tetragonal Fe2B (I4/mcm), Al substituting for B, 1 in 8; HSE06 hybrid DFT (remark: doubtful); net spin moment of the cell: 41.47 μB
Mg3ZnO4 (P-43m), Cu replacing Zn (CuZn), 1/4 substitution; r2SCAN meta-GGA; net spin moment of the cell: 1 μB; largest spin moment on one atom: 0.631 μB
Rb2LiInF6 (Fm-3m), neutral Rb monovacancy (VRb), supercell of 40 atoms; RS-DDH; net spin moment of the cell: 1 μB; largest spin moment on one atom: 0.053 μB
CuGaW2O8 (C2/c), Zn replacing Ga (ZnGa), 1/4 substitution; r²SCAN+D3(BJ)-ATM; net spin moment of the cell: 1 μB; largest spin moment on one atom: 0.275 μB
rutile germanium dioxide, Ru replacing Ge (RuGe), 1/16 substitution; DFT (PBEsol); net spin moment of the cell: 2 μB; largest spin moment on one atom: 1.144 μB
Ca4TiN4 (P-1), Bi replacing Ti (BiTi), 1/4 substitution; r2SCAN meta-GGA; net spin moment of the cell: 1 μB; largest spin moment on one atom: 0.386 μB
Bi2Al4O9 (Pbam), Zn substituting for Bi, 1 in 4; WC; net spin moment of the cell: 0.975 μB; largest spin moment on one atom: 0.169 μB
zirconia (Pca21), Cu replacing Zr (CuZr), 1/8 substitution; r²SCAN+rVV10; net spin moment of the cell: 1 μB; largest spin moment on one atom: 0.403 μB
tetragonal strontium hafnate (I4/mcm), Cd replacing Hf (CdHf), 1/6 substitution; DFT (PBEsol) (remark: doubtful: two programs disagree under PBEsol); net spin moment of the cell: 0.124 μB; largest spin moment on one atom: 0.026 μB
SrFe2OSe2 (Pmmn), P replacing Se (PSe), 1/8 substitution; r²SCAN+rVV10 (remark: not the ground state); net spin moment of the cell: 32.95 μB; largest spin moment on one atom: 3.396 μB
L12 Ni3Fe (Pm-3m), Ge replacing Ni (GeNi), 1/24 substitution; optB86b-vdW (remark: doubtful); net spin moment of the cell: 36.54 μB
In2Si2O7 (C2/m), Ge substituting for In, 1 in 6; DFT (PBEsol); net spin moment of the cell: 0.926 μB; largest spin moment on one atom: 0.239 μB
Si8Ge5Sn3 (P3m1), Mn replacing Si (MnSi) (site 5 of 8), 1/24 substitution; r²SCAN+rVV10 (remark: doubtful: the moment doesn't fit the electron count, so bands are partly filled on this k-mesh); net spin moment of the cell: 3.5 μB; largest spin moment on one atom: 3.709 μB
TlIn5S6 (P21/m), Cd replacing In (CdIn) (site 4 of 5), 1/20 substitution; DFT (PBEsol) (remark: doubtful: the moment doesn't fit the electron count, so bands are partly filled on this k-mesh); net spin moment of the cell: 0.555 μB; largest spin moment on one atom: 0.056 μB
orthorhombic perovskite calcium titanate, Ta replacing Ti (TaTi), doped with 25% tantalum; SCAN (remark: doubtful); net spin moment of the cell: 0.243 μB; largest spin moment on one atom: 0.074 μB
Sr2MgS3 (P-3m1), neutral interstitial Cu atom (Cu_i), supercell of 24 atoms; HSE06 hybrid DFT (remark: doubtful); net spin moment of the cell: 0.000 μB; largest spin moment on one atom: 0.000 μB
In2PAs (Pmm2), neutral In monovacancy (VIn) (site 3 of 5), supercell of 32 atoms; PBEsol+SOC (remark: doubtful: the moment doesn't fit the electron count, so bands are partly filled on this k-mesh); net spin moment of the cell: 0.836 μB; largest spin moment on one atom: 0.231 μB; largest orbital moment on one atom, in size: 0.008 μB
CoTeBr (C2/m), neutral Co self-interstitial (Co_i), supercell of 36 atoms; TM; net spin moment of the cell: 2.999 μB; largest spin moment on one atom: 1.518 μB
SiGeO4 (Cmmm), neutral Ge monovacancy (VGe), supercell of 24 atoms; DFT (PBEsol) (remark: doubtful: the moment doesn't fit the electron count, so bands are partly filled on this k-mesh); net spin moment of the cell: 3.096 μB; largest spin moment on one atom: 0.525 μB
ZrP2S6 (P42/m), Pb replacing P (PbP), 1/8 substitution; PBEsol+SOC; net spin moment of the cell: 0.997 μB; largest spin moment on one atom: 0.254 μB; largest orbital moment on one atom, in size: 0.001 μB
eulytite (bismuth orthosilicate), Cd replacing Si (CdSi), 1/6 substitution; DFT-LDA (remark: doubtful: the moment doesn't fit the electron count, so bands are partly filled on this k-mesh); net spin moment of the cell: 1.493 μB; largest spin moment on one atom: 0.064 μB
Mg3S2Se (Cc), neutral Mg monovacancy (VMg) (site 3 of 3), supercell of 48 atoms; DFT (PBEsol) (remark: doubtful: the cell isn't fully relaxed); net spin moment of the cell: 2 μB; largest spin moment on one atom: 0.345 μB
Cu2SiS3 (Fdd2), I replacing S (IS) (site 3 of 3), 1/12 substitution; r²SCAN+D3(BJ)-ATM; net spin moment of the cell: 1 μB; largest spin moment on one atom: 0.160 μB
Cu2ZnSnS4 (I-42m), Re substituting for Sn, 1 in 5; mBEEF; net spin moment of the cell: 0.999 μB; largest spin moment on one atom: 0.583 μB